Calculated properties

According to r²SCAN+SOC, Bi on the Ge site (Bi_Ge) in cubic Sc4Rh7Ge6 [Im-3m, No. 229] (8.33% Bi) has a near-Fermi-level density of states (DOS, window half-width ≈ 0.4 eV) of 0.397 states/eV per atom.